Within r2SCAN meta-GGA, Ca3PoO6 [R-3] is found to have a V/N of 14.9 Å^3/atom.